First-principles data

TASK run on O vacancy with added S near the amorphous HfO2/amorphous In2O3 interface, z = 2.4 Å into amorphous In2O3, with z = 0 at interface 1 (remark: one site in one model; the glass itself may hold the carrier; the passivant doesn't stay bonded at the defect; a nearby site is lower; a lower state of another sort isn't counted; includes a wider rearrangement of the stack; the same calculation in HSE06 missed its lab check) finished: trap energy ET − EV for the +6/+4 transition, with respect to the a-In2O3 valence band = 1.16 eV